Calculated properties

| Compound | Case | Theory | Remark | ε(+1/0) − E_VBM, In0.5Ga0.5As [eV] |
|---|---|---|---|---|
| a regular As-As bond with added NH near the interface of Al2O3 on As-terminated In0.5Ga0.5As(001) | 1.2 Å into the In0.5Ga0.5As from interface 1, the upper As-terminated (001) face of In0.5Ga0.5As against Al2O3 | r2SCAN meta-GGA | one site in one model; one charge is only metastable; a lower structure may be missing; includes a wider rearrangement of the stack; the same calculation in HSE06 missed its lab check | -0.07 |
| interstitial H near the interface of pseudomorphic In0.5Ga0.5As on InP(001) | 3.1 Å into the In0.5Ga0.5As from interface 1, bonded to 1 As at charge +1, bonded to 1 Ga at charge -1 | HISS | one site in one model; one charge is only metastable; the same calculation in HSE06 missed its lab check | 1.29 |